Computed values

monoclinic SeI$_3$ (C2/m) was studied in optB86b-vdW, where its chain–chain binding energy E$_{bind}$ equals 190 meV/Å and its single-chain energy per unit length above the bulk ground state equals 190 meV/Å.

orthorhombic CaMgPd (Pnma) was studied in r2SCAN+rVV10, where its formation energy from the elements equals -0.57 eV atom⁻¹.